Task: estimate the HSE06 result for a (11-20)-oriented surface of In6MoO12 (R-3, #148) (In termination above O, O, In and O, from the bulk band edges).
Answer: EA 3.06 eV

Task: estimate the HSE06 result for the (10-14) surface of GaRhO3 (R-3) (ending in O over 2 O, from the bulk band edges).
Answer: EA 4.20 eV

Q: What does r2SCAN+rVV10 give for a (001)-oriented surface of ordered Mg0.2Hg0.8S (I-4m2, #119) (a half layer of Hg termination above S and Mg, from the bulk band edges)?
A: The EA is 5.41 eV.

Task: estimate the HSE06 result for a (0001)-oriented surface of InS (R3m, #160) (S termination above In, from the bulk band edges).
Answer: EA 4.63 eV

Task: estimate the r2SCAN result for a (010)-oriented surface of AgCrF7 (Pnma, #62) (2 F termination above AgCrF3, from the bulk band edges).
Answer: EA 7.63 eV

Q: What does r2SCAN give for a (0001)-oriented surface of SrIr2O6 (P-31m, #162) (a half layer of Sr termination above 3 O, from the bulk band edges)?
A: The EA is 2.74 eV.

Q: What does HSE06 give for a (010)-oriented surface of CuAlSeS (Cc, #9) (AlSeS termination above Cu, from the bulk band edges)?
A: The EA is 3.40 eV.

Task: estimate the r2SCAN+U result for a (11-1)-oriented surface of NiV2O6 (C2/c, #15) (O termination above V, from the bulk band edges).
Answer: EA 5.77 eV

Task: estimate the HSE06 result for a (0001)-oriented surface of BaZr4(PO4)6 (R-3, #148) (Zr termination above 3 O, from the bulk band edges).
Answer: EA 3.04 eV

Q: What does r2SCAN give for a (102)-oriented surface of BaPr2ZnO5 (I4/mcm, #140) (Pr termination above O, from the bulk band edges) (remark: 4f levels left out)?
A: The EA is 0.78 eV.

Q: What does r2SCAN give for a (111)-oriented surface of Li4GeO4 (Cmcm, #63) (Li termination above O and 2 Li, from the bulk band edges)?
A: The EA is 0.12 eV.

Q: What does HSE06 give for the (010) surface of Ca3MgO4 (Pmmm) (ending in Ca2O2 over CaMgO2, from the bulk band edges)?
A: The EA is -1.09 eV.

Q: What does HSE06 give for the (110) surface of In3AlSb4 (P-43m) (ending in In2Sb2 over InAlSb2, from the bulk band edges)?
A: The EA is 4.07 eV.

Q: What does HSE06 give for a (001)-oriented surface of K4Ru2OCl10 (I4/mmm, #139) (a half layer of K termination above Cl, from the bulk band edges)?
A: The EA is 4.54 eV.

Task: estimate the HSE06 result for the (010) surface of C30H28CuN8O6S2 (P-1) (ending in S over C, N, H (out of H2N), Cu, C, HN (out of H2N) and C, from the bulk band edges).
Answer: EA 4.56 eV

Q: What does r2SCAN give for a (001)-oriented surface of Na3BS3 (C2/c, #15) (a half layer of Na termination above BS3, from the bulk band edges)?
A: The EA is 1.02 eV.